Simulation summary

Q: What does r²SCAN give for Ba₄As₂Te [Fd-3m, no. 227]?
A: The computed Eg is 1.52 eV.

Task: estimate the r²SCAN result for YRhGe [Pnma, no. 62].
Answer: formation energy from the elements -1.05 eV/atom

Q: What does r²SCAN give for MgNiZn₂ [Fm-3m, no. 225]?
A: The formation energy from the elements is -0.13 eV/atom.

Task: estimate the GGA-PBE result for americium hexaboride (AmB₆) [Pm-3m, no. 221].
Answer: calculated density 7.24 g cm⁻³, crystal binding energy relative to isolated atoms 6.08 eV/atom and DOS at the Fermi level 0.37 per eV per atom

Task: estimate the r2SCAN with spin-orbit coupling result for LiAgCu₂I₄ [P-42m, no. 111].
Answer: spin splitting at the top of the valence band with the r2SCAN meta-GGA 1 meV, valence-band-edge Rashba constant calculated with r²SCAN 0.05 eV Å, r2SCAN spin splitting at the conduction band minimum 0.000 meV, αR (CBM, r2SCAN) 0.06 eV Å and proportion of conduction band edge spin polarization along one axis, r2SCAN meta-GGA 50 %

Task: estimate the r2SCAN+rVV10 result for PbAl(OH)2F3 [P-1].
Answer: net magnetic moment μ 0.00 μB/atom

Q: What does r2SCAN+U give for Fr2KMnO4 [P21/m]?
A: The volume is 22.2 A^3/atom.

Task: estimate the HSE result for LuS₂ [P2₁/c, no. 14].
Answer: formation energy from the elements -1.79 eV/atom

Q: What does r²SCAN give for RbTeF₅ [Cmcm, no. 63]?
A: The net magnetic moment μ is 0.00 μB/atom.

Task: estimate the r²SCAN result for Ra2SrUO6 [I4/m].
Answer: calculated density 8.07 g cm⁻³, energy relative to the most stable decomposition products -48 meV/atom and crystal binding energy relative to isolated atoms 6.01 eV/atom

Q: What does HSE give for BaGaGeH [P3m1, no. 156]?
A: The computed Eg is 0.86 eV.

Q: What does r²SCAN give for Li₇Zn₁₃ [R3, no. 146] (spin polarisation off)?
A: The calculated density is 5.46 g cm⁻³, the crystal binding energy relative to isolated atoms is 1.64 eV/atom and the DOS at the Fermi level is 0.164 per eV per atom.

Task: estimate the r²SCAN result for CsCrMo₂O₈ [P-3m1, no. 164].
Answer: volume 18.6 A^3/atom

Task: estimate the HSE result for Bi₂InS₄Cl [C2/m, no. 12].
Answer: computed minimum direct band gap 2.41 eV

Task: estimate the G0W0 from r2SCAN result for Sr₃AsF₃ [Pm-3m, no. 221].
Answer: smallest direct energy gap from single-shot GW with r²SCAN orbitals and eigenvalues 3.62 eV and energy difference between the lowest direct and fundamental quasiparticle gaps (G₀W₀, r²SCAN starting point) 0.00 eV

Q: What does r2SCAN+rVV10 give for K₂FeI₄ [P2₁/m, no. 11]?
A: The volume is 39.9 A^3/atom.